DFT results

crystal, case, functional, remark, quadrupole coupling eQVzz/h of ²⁷Al [MHz], net spin on the atom (in its Voronoi cell) [electrons]
wurtzite AlN, "Ca–H complex (Ca_Al–H_i), charge +1, spin 1/2, about C1 symmetry, nucleus: Al with 4 N at 1.85 to 1.91 Å, 1.91 Å from the atom with the most spin", PBEsol on HSE06 geometries, -, 4.94, -0.002
α-Al2O3, "substitutional Co on the Al site (Co_Al), charge -2, spin 1, about C3 symmetry, nucleus: Al with 6 O at 1.77 to 2.02 Å, 3.18 Å from the atom with the most spin, mean of 3 alike", r2SCAN on HSE06 geometries, -, -6.02, 0.000
monoclinic HfO2, "Al–Al complex (Al_Hf–Al_Hf), charge -1, spin 1/2, about C1 symmetry, nucleus: Al with 4 O at 1.84 to 1.88 Å, part of the defect, 2.62 Å from the atom with the most spin", DD-PBE0 on HSE06 geometries, this charge is never the stable one, 9.99, -0.007